| Formula | Case | Method | Remark | Result |
|---|---|---|---|---|
| wz-GaN:Ca,Zr with 4.17% Ca and 4.17% Zr as percentages of all cation sites | zero stress, single Ga$_{44}$Ca$_{2}$Zr$_{2}$N$_{48}$ SQS, monodomain state | HSE06 | the same calculation in r2SCAN+rVV10 missed its lab check | piezoelectric constant d33 4.1 pm/V; piezoelectric constant d31 -1.9 pm/V; piezoelectric constant d15 -3.3 pm/V; piezoelectric constant d33,f of a clamped film (along c) 2.92 pm/V |
| wurtzite AlN with 8.33% In on the cation sublattice | zero stress, single Al$_{44}$In$_{4}$N$_{48}$ SQS, monodomain state | r2SCAN+rVV10 | this method missed its lab check | piezoelectric constant d33 5.1 pm/V; piezoelectric constant d31 -2.2 pm/V; piezoelectric constant d15 -3.0 pm/V; piezoelectric constant d33,f of a clamped film (along c) 3.87 pm/V |
| wurtzite GaN with 16.7% La on the cation sublattice | zero stress, single Ga$_{40}$La$_{8}$N$_{48}$ SQS, monodomain state | r2SCAN+rVV10 | this method missed its lab check | piezoelectric constant d33 5.1 pm/V; piezoelectric constant d31 -2.7 pm/V; piezoelectric constant d15 -7.2 pm/V; piezoelectric constant d33,f of a clamped film (along c) 3.17 pm/V |
| wz-GaN:Zn,Ta with 16.7% Zn and 8.33% Ta as percentages of all cation sites | zero stress, single Ga$_{36}$Zn$_{8}$Ta$_{4}$N$_{48}$ SQS, monodomain state | r2SCAN+rVV10 | this method missed its lab check | piezoelectric constant d33 3.7 pm/V; piezoelectric constant d31 -1.7 pm/V; piezoelectric constant d15 -3.1 pm/V; piezoelectric constant d33,f of a clamped film (along c) 2.64 pm/V |
| wz-AlN:In,Y with 8.33% In and 8.33% Y as percentages of all cation sites | zero stress, single Al$_{40}$In$_{4}$Y$_{4}$N$_{48}$ SQS, monodomain state | r2SCAN | the same calculation in r2SCAN+rVV10 missed its lab check | piezoelectric constant d33 6.5 pm/V; piezoelectric constant d31 -2.8 pm/V; piezoelectric constant d15 -3.6 pm/V; piezoelectric constant d33,f of a clamped film (along c) 4.63 pm/V |
| wurtzite Al$_{0.67}$Sc$_{0.33}$N with 4.17% In on the cation sublattice | zero stress, single Al$_{30}$Sc$_{16}$In$_{2}$N$_{48}$ SQS, monodomain state | r2SCAN | the same calculation in r2SCAN+rVV10 missed its lab check | piezoelectric constant d33 20.5 pm/V; piezoelectric constant d31 -7.5 pm/V; piezoelectric constant d15 -2.4 pm/V; piezoelectric constant d33,f of a clamped film (along c) 11.27 pm/V |
| polar orthorhombic (Pca21) HfO2 with Ni on 6.25% of the cation sites and compensating vacancies on 3.12% of the O sites | stress-free, one quasi-random Hf30Ni2O62 cell, single domain, axis 1 the long one and 3 along the polarization as counted from fluorite | LDA | not checked against measurements; the gap is narrow, which makes responses unsure | piezoelectric constant d33 -1.6 pm/V; piezoelectric constant d31 -0.4 pm/V; piezoelectric constant d32 -2.0 pm/V; piezoelectric constant d15 0.0 pm/V; piezoelectric constant d24 8.3 pm/V; piezoelectric constant d33,f of a clamped film (along c) -2.45 pm/V |
| wz-Al$_{0.67}$Sc$_{0.33}$N:Zn,Hf with 2.08% Zn and 2.08% Hf as percentages of all cation sites | zero stress, single Al$_{30}$Sc$_{16}$HfZnN$_{48}$ SQS, monodomain state | PBEsol | the same calculation in r2SCAN+rVV10 missed its lab check | piezoelectric constant d33 33.7 pm/V; piezoelectric constant d31 -11.9 pm/V; piezoelectric constant d15 -2.5 pm/V; piezoelectric constant d33,f of a clamped film (along c) 15.87 pm/V |